DFT results

GGA-PBEsol run on ordered Hf0.5Ti0.5Ge0.5Si0.5O4 in I-4m2 finished: electron band mass = 0.38 m0
GGA-PBEsol run on AlScSi2O7 in C2 finished: electron band mass = 1.50 m0
PBE+D3(BJ) run on ZrSSe in P3m1 finished: electron band mass = 0.51 m0
GGA-PBEsol run on Fe2SbAsS2 in P-1 finished: electron band mass = 1.22 m0
revPBE run on α-cristobalite germanium oxide finished: electron band mass = 0.48 m0
GGA-PBE run on KNa3Ta2Nb2O12 in P-4m2 (remark: doubtful) finished: electron band mass = 0.41 m0
DFT-LDA run on trigonal antimony triiodide finished: electron band mass = 0.45 m0
DFT-LDA run on magnesium beryllium oxide MgBe3O4 in P3m1 finished: electron band mass = 0.68 m0